Computed values

HSE06+D3(BJ) predicts that NOCl in Pnma, no. 62 has an E_form of 0.05 eV atom⁻¹.

DFT (PBEsol) predicts that CoPd in Pm-3m has an E_form of 0.21 eV atom⁻¹.

HSE06 hybrid DFT gives ScInPo2 in P-3m1, no. 164 (remark: doubtful: it includes the strain energy of another functional's geometry) an E_form of -0.77 eV atom⁻¹.

SevenNet-l3i5+D3(BJ) (machine-learned potential) predicts that Ge3SbO4F3 in P1, no. 1 has an E_form of -1.58 eV atom⁻¹.